First-principles data

We ran G₀W₀@PBEsol on MnP-type PdSi (start: PBEsol) and found that its PBEsol+G0W0 quasiparticle lifetime of electrons 2 eV above the Fermi level is 9.2 fs, its electron λ_inel (2 eV, G₀W₀ on PBEsol) is 6.3 nm, its τh at 2 eV (G₀W₀, PBEsol starting point) is 13.9 fs, its PBEsol+G₀W₀ inelastic mean free path (IMFP) of 2 eV holes is 6.6 nm and its electron λ_inel (5 eV, G₀W₀ on PBEsol) is 1.8 nm. When Heusler Ni2MnSn (Fm-3m) is calculated with G₀W₀@PBEsol, the PBEsol+G0W0 quasiparticle lifetime of electrons 2 eV above the Fermi level is 2.7 fs, the electron λ_inel (2 eV, G₀W₀ on PBEsol) is 1.4 nm, the electron λ_inel (5 eV, G₀W₀ on PBEsol) is 1.5 nm, the τh at 2 eV (G₀W₀, PBEsol starting point) is 2.6 fs, the PBEsol+G₀W₀ inelastic mean free path (IMFP) of 2 eV holes is 0.3 nm and the majority-to-minority electron IMFP ratio λ↑/λ↓ at 2 eV from G₀W₀ with a PBEsol starting point is 7.0. We ran G₀W₀@PBEsol on ScCoRu (Imma) (start: PBEsol) and found that its PBEsol+G0W0 quasiparticle lifetime of electrons 2 eV above the Fermi level is 5.8 fs, its electron λ_inel (2 eV, G₀W₀ on PBEsol) is 1.3 nm, its τh at 2 eV (G₀W₀, PBEsol starting point) is 2.6 fs, its PBEsol+G₀W₀ inelastic mean free path (IMFP) of 2 eV holes is 0.7 nm and its electron λ_inel (5 eV, G₀W₀ on PBEsol) is 0.5 nm. We ran G₀W₀@PBEsol on half-Heusler MnNiSb (F-43m) and found that its PBEsol+G0W0 quasiparticle lifetime of electrons 2 eV above the Fermi level is 5.1 fs, its electron λ_inel (2 eV, G₀W₀ on PBEsol) is 2.1 nm, its electron λ_inel (5 eV, G₀W₀ on PBEsol) is 1.4 nm, its τh at 2 eV (G₀W₀, PBEsol starting point) is 7.8 fs, its PBEsol+G₀W₀ inelastic mean free path (IMFP) of 2 eV holes is 1.1 nm and its majority-to-minority electron IMFP ratio λ↑/λ↓ at 2 eV from G₀W₀ with a PBEsol starting point is 4.1. We ran G₀W₀@PBEsol on Fe2CoB2 (Cmmm) and found that its PBEsol+G0W0 quasiparticle lifetime of electrons 2 eV above the Fermi level is 2.5 fs, its electron λ_inel (2 eV, G₀W₀ on PBEsol) is 1.0 nm, its electron λ_inel (5 eV, G₀W₀ on PBEsol) is 0.8 nm, its τh at 2 eV (G₀W₀, PBEsol starting point) is 2.7 fs, its PBEsol+G₀W₀ inelastic mean free path (IMFP) of 2 eV holes is 0.5 nm and its majority-to-minority electron IMFP ratio λ↑/λ↓ at 2 eV from G₀W₀ with a PBEsol starting point is 4.4. When Cu2GeTe3 (Imm2) (start: PBEsol) is calculated with G₀W₀@PBEsol, the PBEsol+G0W0 quasiparticle lifetime of electrons 2 eV above the Fermi level is 9.4 fs, the electron λ_inel (2 eV, G₀W₀ on PBEsol) is 3.1 nm, the τh at 2 eV (G₀W₀, PBEsol starting point) is 5.0 fs, the PBEsol+G₀W₀ inelastic mean free path (IMFP) of 2 eV holes is 0.9 nm and the electron λ_inel (5 eV, G₀W₀ on PBEsol) is 1.4 nm. When VCoSb (F-43m) is calculated with G₀W₀@PBEsol, the PBEsol+G0W0 quasiparticle lifetime of electrons 2 eV above the Fermi level is 1.7 fs, the electron λ_inel (2 eV, G₀W₀ on PBEsol) is 0.9 nm, the electron λ_inel (5 eV, G₀W₀ on PBEsol) is 1.0 nm, the τh at 2 eV (G₀W₀, PBEsol starting point) is 4.8 fs, the PBEsol+G₀W₀ inelastic mean free path (IMFP) of 2 eV holes is 0.6 nm and the majority-to-minority electron IMFP ratio λ↑/λ↓ at 2 eV from G₀W₀ with a PBEsol starting point is 1.81. When Rh2CoAl (Fm-3m) is calculated with G₀W₀@PBEsol, the PBEsol+G0W0 quasiparticle lifetime of electrons 2 eV above the Fermi level is 3.4 fs, the electron λ_inel (2 eV, G₀W₀ on PBEsol) is 3.4 nm, the electron λ_inel (5 eV, G₀W₀ on PBEsol) is 1.9 nm, the τh at 2 eV (G₀W₀, PBEsol starting point) is 2.8 fs, the PBEsol+G₀W₀ inelastic mean free path (IMFP) of 2 eV holes is 0.7 nm and the majority-to-minority electron IMFP ratio λ↑/λ↓ at 2 eV from G₀W₀ with a PBEsol starting point is 5.4. We ran G₀W₀@PBEsol on L10 PdZn (P4/mmm) (start: PBEsol) and found that its PBEsol+G0W0 quasiparticle lifetime of electrons 2 eV above the Fermi level is 11.0 fs, its electron λ_inel (2 eV, G₀W₀ on PBEsol) is 15.1 nm, its τh at 2 eV (G₀W₀, PBEsol starting point) is 18.6 fs, its PBEsol+G₀W₀ inelastic mean free path (IMFP) of 2 eV holes is 5.4 nm and its electron λ_inel (5 eV, G₀W₀ on PBEsol) is 3.4 nm. We ran G₀W₀@PBEsol on SrZn2Sb2 (P-3m1) (start: PBEsol) and found that its PBEsol+G0W0 quasiparticle lifetime of electrons 2 eV above the Fermi level is 14.8 fs, its electron λ_inel (2 eV, G₀W₀ on PBEsol) is 8.3 nm, its τh at 2 eV (G₀W₀, PBEsol starting point) is 9.5 fs, its PBEsol+G₀W₀ inelastic mean free path (IMFP) of 2 eV holes is 4.4 nm and its electron λ_inel (5 eV, G₀W₀ on PBEsol) is 1.8 nm. When L10 FeNi (P4/mmm) is calculated with G₀W₀@PBEsol, the PBEsol+G0W0 quasiparticle lifetime of electrons 2 eV above the Fermi level is 2.9 fs, the electron λ_inel (2 eV, G₀W₀ on PBEsol) is 1.4 nm, the electron λ_inel (5 eV, G₀W₀ on PBEsol) is 1.3 nm, the τh at 2 eV (G₀W₀, PBEsol starting point) is 2.6 fs, the PBEsol+G₀W₀ inelastic mean free path (IMFP) of 2 eV holes is 0.7 nm and the majority-to-minority electron IMFP ratio λ↑/λ↓ at 2 eV from G₀W₀ with a PBEsol starting point is 16.6. When hexagonal close-packed Ru (start: PBEsol) is calculated with G₀W₀@PBEsol, the PBEsol+G0W0 quasiparticle lifetime of electrons 2 eV above the Fermi level is 4.4 fs, the electron λ_inel (2 eV, G₀W₀ on PBEsol) is 2.0 nm, the τh at 2 eV (G₀W₀, PBEsol starting point) is 7.3 fs, the PBEsol+G₀W₀ inelastic mean free path (IMFP) of 2 eV holes is 3.0 nm and the electron λ_inel (5 eV, G₀W₀ on PBEsol) is 1.9 nm. When ZrFe3 (R-3m) (start: PBEsol) is calculated with G₀W₀@PBEsol, the PBEsol+G0W0 quasiparticle lifetime of electrons 2 eV above the Fermi level is 3.7 fs, the electron λ_inel (2 eV, G₀W₀ on PBEsol) is 0.6 nm, the τh at 2 eV (G₀W₀, PBEsol starting point) is 3.3 fs, the PBEsol+G₀W₀ inelastic mean free path (IMFP) of 2 eV holes is 0.4 nm, the electron λ_inel (5 eV, G₀W₀ on PBEsol) is 0.4 nm and the majority-to-minority electron IMFP ratio λ↑/λ↓ at 2 eV from G₀W₀ with a PBEsol starting point is 3.7. We ran G₀W₀@PBEsol on Fe20Al3B6 (Fm-3m) and found that its PBEsol+G0W0 quasiparticle lifetime of electrons 2 eV above the Fermi level is 3.1 fs, its electron λ_inel (2 eV, G₀W₀ on PBEsol) is 0.6 nm, its electron λ_inel (5 eV, G₀W₀ on PBEsol) is 0.4 nm, its τh at 2 eV (G₀W₀, PBEsol starting point) is 2.9 fs, its PBEsol+G₀W₀ inelastic mean free path (IMFP) of 2 eV holes is 0.2 nm and its majority-to-minority electron IMFP ratio λ↑/λ↓ at 2 eV from G₀W₀ with a PBEsol starting point is 7.2. We ran G₀W₀@PBEsol on Hf4Ni3Rh (Pmm2) (start: PBEsol) and found that its PBEsol+G0W0 quasiparticle lifetime of electrons 2 eV above the Fermi level is 5.4 fs, its electron λ_inel (2 eV, G₀W₀ on PBEsol) is 1.6 nm, its τh at 2 eV (G₀W₀, PBEsol starting point) is 6.8 fs, its PBEsol+G₀W₀ inelastic mean free path (IMFP) of 2 eV holes is 0.8 nm and its electron λ_inel (5 eV, G₀W₀ on PBEsol) is 0.5 nm. When NbAu (P4/nmm) (start: PBEsol) is calculated with G₀W₀@PBEsol, the PBEsol+G0W0 quasiparticle lifetime of electrons 2 eV above the Fermi level is 4.1 fs, the electron λ_inel (2 eV, G₀W₀ on PBEsol) is 1.2 nm, the τh at 2 eV (G₀W₀, PBEsol starting point) is 3.4 fs, the PBEsol+G₀W₀ inelastic mean free path (IMFP) of 2 eV holes is 1.1 nm and the electron λ_inel (5 eV, G₀W₀ on PBEsol) is 0.9 nm.